crystal  symmetry  system  method  V/N [Å³/atom]
Ag1 As1 I6 Li2  R-3  -  MACE-MPA-0 (machine-learned potential)  33.3
Co2 Ni1 W1  P4/mmm  -  PET-OMat-S (machine-learned potential)  11.7
Ba1 Ni1 O5 Pd1 Y1  P4mm  at 7.5 GPa  PBEsol  12.1
Pt4Ni3  R3  spins ferromagnetic  r²SCAN  13.6